DFT results

With HSE06 + one-dimensional multiphonon theory, we obtain for an Ag dopant on a Sn site (Ag_Sn) in cassiterite (tin(IV) oxide) (spin-polarized, total moment 0 μB at charge state +1 and 1 μB at charge state 0) (remark: the carrier changes its orbital on the way; from an extrapolated curve; other routes probably dominate; such values missed their lab check badly, and real capture can be far faster) a direct multiphonon capture cross-section at 300 K (electron capture at charge +1) of 8.8e-18 cm², a direct multiphonon capture cross-section at 150 K (electron capture at charge +1) of 6.8e-18 cm², a direct multiphonon capture cross-section at 450 K (electron capture at charge +1) of 1.8e-17 cm², a direct multiphonon capture coefficient at 300 K (electron capture at charge +1) of 2.1e-10 cm³/s and an activation energy of the capture cross-section near 300 K (electron capture at charge +1) of 0.03 eV.
Calculations on Be on Si's site next to Cl on C's site in 4H-SiC (P63mc) (on the hexagonal site of C and the quasi-cubic site of Si, net spin 1 μB at charge 0 and 0 μB at charge -1) with DD-r2SCAN + one-dimensional multiphonon theory with HSE06 coupling (remark: depends on the cell's size; such values missed their lab check badly, and real capture can be far faster) yield a direct multiphonon capture cross-section at 300 K (electron capture at charge 0) of 2.1e-14 cm².
Calculations on a Se–N defect pair (Se_Si–N_Si) in Si (elemental silicon) (spin-polarized, total moment 0 μB at charge state +1 and 1 μB at charge state 0) with HSE06 + one-dimensional multiphonon theory (remark: depends on the cell's size; other routes probably dominate; such values missed their lab check badly, and real capture can be far faster) yield a direct multiphonon capture cross-section at 300 K (electron capture at charge +1) of 2e-14 cm², a direct multiphonon capture cross-section at 150 K (electron capture at charge +1) of 2.6e-14 cm², a direct multiphonon capture cross-section at 450 K (electron capture at charge +1) of 1.8e-14 cm², a direct multiphonon capture coefficient at 300 K (electron capture at charge +1) of 4.1e-07 cm³/s and an activation energy of the capture cross-section near 300 K (electron capture at charge +1) of -0.01 eV.
With r2SCAN + one-dimensional multiphonon theory with HSE06 coupling, we obtain for a H–C defect pair (H_i–C_O) in ordered Hf0.5Zr0.5O2 (Pc) (1Hf+2Zr-coordinated O site (mean 2.11 Å), net spin polarization 0 μB in the +3 charge state and 1 μB in the +2 charge state, +2 state taken in its metastable configuration) (remark: it has rearranged away from the named sites; one charge is never the lowest (negative U); from an extrapolated curve; near or past the s-wave limit, so it only shows fast capture; such values missed their lab check badly, and real capture can be far faster) a direct multiphonon capture cross-section at 300 K (electron capture at charge +3) of 5.8e-13 cm².
Calculations on a vacancy–Ge defect pair (Vac_N–Ge_Al) in AlN (aluminium nitride) (μ_tot(q = 0) = 0 μB, μ_tot(q = -1) = 1 μB, q = 0 in a metastable atomic configuration) with HISS + one-dimensional multiphonon theory with HSE06 coupling (remark: one charge is never the lowest (negative U); from an extrapolated curve; other routes probably dominate; such values missed their lab check badly, and real capture can be far faster) yield a direct multiphonon capture cross-section at 300 K (electron capture at charge 0) of 4.3e-18 cm².
With HISS + one-dimensional multiphonon theory with HSE06 coupling, we obtain for a F–vacancy defect pair (F_i–Vac_Ga) in GaN (gallium mononitride) (spin-polarized, total moment 1 μB at charge state -1 and 0 μB at charge state -2) (remark: such values missed their lab check badly, and real capture can be far faster) a direct multiphonon capture cross-section at 300 K (electron capture at charge -1) of 4.7e-20 cm².
With HSE06 + one-dimensional multiphonon theory, we obtain for Hf on In's site next to a vacancy of Ga in InGaZnO4 (P2/m) (with its cations ordered, on the In site with 6 O neighbours at a mean 2.19 Å, net spin 0 μB at charge +2 and 1 μB at charge +1, in a metastable form at charge +2 and +1) (remark: the same atoms are lower as another defect; the spin is unsure; may be a broken-symmetry spin state; the carrier changes its orbital on the way; from an extrapolated curve; such values missed their lab check badly, and real capture can be far faster) a direct multiphonon capture cross-section at 300 K (hole capture at charge +1) of 1.7e-18 cm², a direct multiphonon capture cross-section at 150 K (hole capture at charge +1) of 1.8e-19 cm², a direct multiphonon capture cross-section at 450 K (hole capture at charge +1) of 4.5e-18 cm², a direct multiphonon capture coefficient at 300 K (hole capture at charge +1) of 1.4e-11 cm³/s and an activation energy of the capture cross-section near 300 K (hole capture at charge +1) of 0.07 eV.
With HSE06 + one-dimensional multiphonon theory, we obtain for a N dopant on an O site (N_O) in baddeleyite (zirconium(IV) oxide) (at the O site with 3 Zr neighbors (average distance 2.09 Å), spin moment 1 μB in the +2 charge state and 0 μB in the +1 charge state, with the +2 charge state in a metastable structure) (remark: one charge is never the lowest (negative U); other routes probably dominate; such values missed their lab check badly, and real capture can be far faster) a direct multiphonon capture cross-section at 300 K (electron capture at charge +2) of 1.1e-23 cm², a direct multiphonon capture cross-section at 150 K (electron capture at charge +2) of 1.4e-24 cm², a direct multiphonon capture cross-section at 450 K (electron capture at charge +2) of 1.6e-22 cm², a direct multiphonon capture coefficient at 300 K (electron capture at charge +2) of 7e-17 cm³/s and an activation energy of the capture cross-section near 300 K (electron capture at charge +2) of 0.14 eV.
Calculations on a vacancy–Ba defect pair (Vac_O–Ba_Hf) in monoclinic hafnium(IV) oxide (P2_1/c) (O sublattice position coordinated by 3 Hf atoms, mean separation 2.08 Å, total spin magnetization 1 μB (charge state +1), 0 μB (charge state 0)) with DD-r2SCAN + one-dimensional multiphonon theory with HSE06 coupling (remark: one charge is never the lowest (negative U); the host also self-traps holes; from an extrapolated curve; near or past the s-wave limit, so it only shows fast capture; such values missed their lab check badly, and real capture can be far faster) yield a direct multiphonon capture cross-section at 300 K (hole capture at charge 0) of 8.4e-14 cm².
Calculations on a Mo dopant on a Ti site (Mo_Ti) in rutile titanium(IV) oxide (P4_2/mnm) (spin-polarized, total moment 0 μB at charge state +2 and 1 μB at charge state +1) with HISS + one-dimensional multiphonon theory with HSE06 coupling (remark: depends on the cell's size; the host also self-traps holes; other routes probably dominate; depends on where the coupling is taken; such values missed their lab check badly, and real capture can be far faster) yield a direct multiphonon capture cross-section at 300 K (hole capture at charge +1) of 7.9e-22 cm².
Calculations on an O dopant on a N site (O_N) in hexagonal boron nitride (spin-polarized, total moment 0 μB at charge state +1 and 1 μB at charge state 0) with r2SCAN + one-dimensional multiphonon theory with HSE06 coupling (remark: other routes probably dominate; such values missed their lab check badly, and real capture can be far faster) yield a direct multiphonon capture cross-section at 300 K (hole capture at charge 0) of 2.4e-24 cm².
Calculations on a F–Hf defect pair (F_i–Hf_Si) in α-quartz silicon(IV) oxide (μ_tot(q = 0) = 1 μB, μ_tot(q = -1) = 0 μB, q = -1 in a metastable atomic configuration) with HISS + one-dimensional multiphonon theory with HSE06 coupling (remark: from an extrapolated curve; other routes probably dominate; near or past the s-wave limit, so it only shows fast capture; such values missed their lab check badly, and real capture can be far faster) yield a direct multiphonon capture cross-section at 300 K (hole capture at charge -1) of 6.6e-14 cm².